Crystal, Case, Theory, Remark, Result
underdense amorphous InGaZnO4 of density 4.75 g/cm³, "Ga atom (bonded to 4 O; 3.91 Å from the defect) at an O vacancy holding two H (charge 0; as two H on metals; the missing O was bonded to 2 In and 1 Ga; nearest metals Ga at 1.7 Å, In at 2.0 Å, In at 2.4 Å, Ga at 3.3 Å and Zn at 3.8 Å)", HSE06 on r2SCAN geometries, such values missed their lab check; a learned potential made the glass, quadrupole coupling C_Q of ⁷¹Ga 22.5 MHz
alpha-silicon nitride, "Al atom occupying a Si lattice site (Al_Si), Wyckoff position 6c, coordinated by 4 N at an average distance of 1.73 Å", r2SCAN, -, unpaired electrons (charge 0) 1; unpaired electrons (charge -1) 0.0